First-principles data

crystal; symmetry; system; theory; remark; net spin moment [μB/atom]
MgMnSe2; P4/mmm; 3 + 3 superlattice; DFT-PBEsol; not the ground state; 1.18